Computed values

KInC2O6 in R-3, No. 148 by MN15 → calculated band gap 7.53 eV
Zr5WZn2 in I4/mmm, -3% biaxial strain in the (110) plane, other dimensions held by HSE03+SOC → calculated band gap 0.00 eV